Cu3VSe3Te (R3m, No. 160) was studied in r2SCAN, where its density equals 5.541 g/cm³, its mean distance to the nearest neighbour equals 2.388 Å, its lattice constant a equals 8.096 Å, its lattice constant c equals 9.600 Å and its mean distance from the V site to its 10 nearest neighbours equals 2.659 Å.
Within r2SCAN, NbWSiC3 (P3m1, No. 156) ((10-10) biaxial strain, ε = -0.8%) (remark: without LO-TO splitting) is found to have a highest zone-center phonon frequency of 768 cm⁻¹.